{"formula": "Sc₂Zr₃Ge₄", "sg": "Pnma", "xc": "DFT-r2SCAN", "ΔE_f [eV atom⁻¹]": -0.89}